First-principles data

| Formula | Space group | Functional | Remark | Result |
|---|---|---|---|---|
| VNiIr2 | #123 | r²SCAN | - | mean local plus induced spin moment per V atom 0.34 Bohr magnetons |
| Zn2InTaN4 | #31 | r²SCAN | - | m_h* along a 1.4 m₀; hole mass along the b-axis 1.5 m₀; hole effective mass along [001] 1.8 m₀ |
| Tl2Tb2HfS6 | #12 | HSE06 | 4f levels left out | calculated lowest direct bandgap 2.89 eV; calculated E_g (with SOC) 2.14 eV; calculated smallest same-k valence-to-conduction gap with SOC 2.83 eV |
| Ca2Pd3InGa4 | #115 | r²SCAN | - | unsigned quadrupole coupling constant (QCC) of In 59.4 MHz; position of the highest-frequency peak in the indium NQR spectrum 9.90 MHz |
| CaMg6Ag6 | Immm | r²SCAN | - | L* (CIELAB colour) 94; CIE a* -2; CIELAB b* 8; metric chroma C*_ab 8 |
| La2Ag4ZnAl3 | #115 | r²SCAN | - | interband part of Im ε(ω) at a photon energy of 3 eV 5.2; interband part of Im ε(ω) at a photon energy of 5 eV 7.9 |
| ScMnPd2 | #225 | r²SCAN | - | Sc atomic magnetic moment μ(Sc) -0.04 Bohr magnetons; Mn atomic magnetic moment μ(Mn) 4.24 Bohr magnetons; Pd atomic magnetic moment μ(Pd) 0.14 Bohr magnetons |
| tantalum mononitride | #189 | r²SCAN | - | R at λ = 450 nm 44 %; R at λ = 550 nm 41 %; R at λ = 633 nm 43 %; R at λ = 650 nm 44 % |
| PdIBr | #14 | HSE06 | - | calculated lowest direct bandgap 1.61 eV; calculated E_g (with SOC) 1.56 eV; calculated smallest same-k valence-to-conduction gap with SOC 1.56 eV |
| FrVI3 | P63/mmc | HSE06 | - | calculated lowest direct bandgap 3.79 eV; calculated E_g (with SOC) 3.65 eV |
| C28H40NiO2P2 | #2 | r2SCAN+rVV10 | - | single-crystal elastic constant C44 5.7 GPa; single-crystal elastic constant C55 7.2 GPa; single-crystal elastic constant C66 7.0 GPa; single-crystal elastic constant C14 -1.3 GPa; single-crystal elastic constant C15 -0.6 GPa; single-crystal elastic constant C16 -1.6 GPa |
| ThO2 | Pnma | r²SCAN | - | number of electrons in occupied 6d states per Th atom 1.3; occupied Th 6d band center relative to the valence band maximum -2.75 eV; number of electrons in occupied 5f states per Th atom 0.6; occupied Th 5f band center relative to the valence band maximum -1.65 eV; number of electrons in occupied 2p states per O atom 4.7; occupied O 2p band center relative to the valence band maximum -1.83 eV |